Calculated properties

At the r2SCAN level, As3 Ca2 Fe2 P1 Rh2 (space group C2) (remark: doubtful: it relaxed to a cell whose proportions differ from the given one's by over 8%) shows an electronic DOS in a window of about ±0.4 eV centered on the Fermi energy of 0.458 states/eV per atom and a CaRhFeP₂–CaRhFeAs₂ mixing energy (I4̄m2 endmembers as reference) of -0.632 meV/atom.
According to PBEsol, a substitutional Ge impurity at the Sn site in Sn2 Ti1 V5 (space group P4̄m2) (1/8 substitution) has a ΔE_sub of -0.95 eV.